DFT results

| crystal | system | theory | remark | defect-induced band shift relative to the Fermi level in cation plane 7 [eV] | defect-induced band shift relative to the Fermi level in cation plane 8 [eV] |
|---|---|---|---|---|---|
| ferroelectric Pca2_1 Hf0.5Zr0.5O2(001) film sandwiched between Zr-terminated ZrB2(0001) electrodes under short-circuit conditions | 8 cation planes thick, ordered alloy, AlB2-type ZrB2 strained to fit the film, abrupt single-domain model, polarization counted from cubic fluorite, polarized from bottom to top, with one O moved from the film's outermost layer into the electrode at the bottom interface, one per 79 Å², neutral cell, planes counted from the interface that the polarization points away from | r2SCAN+rVV10 | not checked against measurements; the film became distorted at an interface | 0.00 | 0.00 |